| formula | system | theory | remark | result |
|---|---|---|---|---|
| CHCC(O)CCHCHC* dissociation into CCHCHCC(C)O* and CH* on Ir(111) | - | harmonic transition-state theory on rev-vdW-DF2 | this method missed its lab check on barriers | log10(kf/s⁻¹) at 200 °C 0.3; log10(kf/s⁻¹) at 300 °C 2.5; log10(kf/s⁻¹) at 400 °C 4.2; common logarithm of the rate constant of the back reaction in s⁻¹ per site, at 300 °C and unit coverages -0.3 |
| the reaction HCOOH* → CHOH* + O* on Ru(10-15) | - | harmonic transition-state theory on RPBE//rev-vdW-DF2 | - | log10(kf/s⁻¹) at 200 °C 3.7; log10(kf/s⁻¹) at 300 °C 5.3; log10(kf/s⁻¹) at 400 °C 6.4; common logarithm of the rate constant of the back reaction in s⁻¹ per site, at 300 °C and unit coverages -0.5; log10 γ at 300 °C, γ = reaction probability per gas-surface collision -7.6 |
| N2H4* → 2 NH2* on Br-precovered Mo(110) (3.6 Br/nm²) | A = 1.12 nm² | harmonic transition-state theory on optB88-vdW//rev-vdW-DF2 | the same calculation in rev-vdW-DF2 missed its lab check on clean surfaces' barriers | log10(kf/s⁻¹) at 200 °C 11.2; log10(kf/s⁻¹) at 300 °C 11.6; log10(kf/s⁻¹) at 400 °C 11.9; common logarithm of the rate constant of the back reaction in s⁻¹ per site, at 300 °C and unit coverages -12.2 |
| *Al(CH3)2Cl → *Al(CH3)2 + *Cl over Rh(211) | - | harmonic transition-state theory on RPBE//rev-vdW-DF2 | it probably has a faster way to split | log10(kf/s⁻¹) at 200 °C 11.5; log10(kf/s⁻¹) at 300 °C 11.6; log10(kf/s⁻¹) at 400 °C 11.7; common logarithm of the rate constant of the back reaction in s⁻¹ per site, at 300 °C and unit coverages 10.5; log10 γ at 300 °C, γ = reaction probability per gas-surface collision 0.0 |
| the reaction SiClI* → SiCl* + I* on Ni/Si-terminated NiSi(111) | - | harmonic transition-state theory on optB88-vdW//rev-vdW-DF2 | the same calculation in rev-vdW-DF2 missed its lab check on barriers; the surface itself rearranges; a bond is so stretched that an adsorbate may be little more than its pieces; the saddle has no imaginary mode on a rigid slab; the barrier may be too low, as DFT didn't follow the whole path | log10(kf/s⁻¹) at 200 °C 11.7; log10(kf/s⁻¹) at 300 °C 11.8; log10(kf/s⁻¹) at 400 °C 11.8 |